Computed values

r2SCAN+rVV10 predicts that a shorted capacitor of wurtzite Al0.67Sc0.33N (0001) between W(110) electrodes (8 cation planes thick, ordered alloy with zigzag chains of the rarer cation, bcc W strained to fit the film, abrupt single-domain model, with 1 N added for each outermost cation at its top interface, polarized toward the top interface, at the interface that the polarization points away from) (remark: not checked against measurements) has an areal density of contacts between scandium in the film and tungsten in the electrode of 15.7 per nm², a minimum d(Sc–W) across the interface (film Sc, electrode W) of 2.70 angstrom and an avg. contact length, film Sc to electrode W of 3.31 angstrom.